First-principles data

Task: estimate the GGA-PBE result for beta-Si3N4 (P63/m) (started as P63) (remark: doubtful: it includes the strain energy of another functional's geometry).
Answer: energy relative to the P31c structure -0.02 meV/atom